Compound  Space group  Case  Functional  Density of states within about 0.4 eV of the Fermi energy [states/eV per atom]
As1 Cu1 Se1  Pnma, no. 62  neutral copper self-interstitial, 24-atom host supercell  r²SCAN  0.147